Calculated properties

At the r2SCAN level, Nb7Al9 (101) [P4/mmm] (slab: large) shows an Ead of Cl using r²SCAN of -2.08 eV, a r2SCAN-calculated adsorption energy E_ads for OH of -1.82 eV and a ΔE(Cl*) − ΔE(OH*) computed with r2SCAN of -0.268 eV.
At the r2SCAN level, neodymium oxysulfide [P-3m1] shows a bulk modulus B0 of 115 GPa.
At the the Wannier-Mott model (on r2SCAN's masses and permittivity) level, MgZn2Se3 [Cc] (remark: by the Wannier-Mott model) shows a calculated binding energy of the exciton associated with the optical gap of 0.05 eV.
At the an optimally tuned hybrid with spin-orbit coupling level, Cu2ZnSiTe4 [I-4] shows a calculated band-gap energy of 1.2 eV. Experimentally, Cu2ZnSiTe4 (stannite, I-42m) has a band gap of 1.47 eV (300 K, direct).
At the r2SCAN level, MnFe6Ga6 [Immm] shows a total magnetic moment per atom of 1.3 μB per atom.
At the r2SCAN level, CuNbS2 [P6_3/mmc] shows a G of 39 GPa and an E of 104 GPa.
At the r2SCAN level, C4H4N8 [P2_1/c] shows a total magnetic moment per atom of 0.0 μB per atom.
According to r2SCAN+rVV10, BiScS3 [R3c] has a formation energy of -1.3 eV per atom.
At the r2SCAN+rVV10 level, La2Sc3Ga4 [P2_1/c] shows a total magnetic moment per atom of 0.0 μB per atom.
According to r2SCAN, SrZn2N2 (10-11) [P-3m1] has a γ_surf of 0.7 J/m².
According to r2SCAN+rVV10, Ag6MgF12 [R-3] has a formation energy of -1.7 eV per atom.
At the a hydrogen-like model (on r2SCAN's band mass) level, gallium-site zinc (ZnGa) in CdGa4As4Se [R3m] (remark: a hydrogen-like estimate) shows an EA − EV of 0.04 eV and a deepest defect level measured from the nearest band edge of 0.04 eV.
According to r2SCAN+rVV10, LaNiSn [Pnma] has a total magnetic moment per atom of 0.0 μB per atom.
According to r2SCAN+rVV10, Y3HgTe2 [Immm] has a density of 6.98 g/cm3, a formation energy ΔEcp relative to the most competing phases of 9 meV per atom, a cohesive energy of 4.39 eV per atom and a N(EF) of 0.38 per eV per atom.
According to r2SCAN+rVV10, CsYCdSe3 (010) [Cmcm] has an E_vac − E_CBM (semilocal DFT) of 0.64 eV and an ionisation potential from a semi-local functional of 3.30 eV.
At the r2SCAN level, Au2Al2Sn [P6_3/mmc] shows a density of 9.46 g/cm3, a formation energy ΔEcp relative to the most competing phases of 10 meV per atom, a cohesive energy of 3.77 eV per atom and a N(EF) of 0.26 per eV per atom.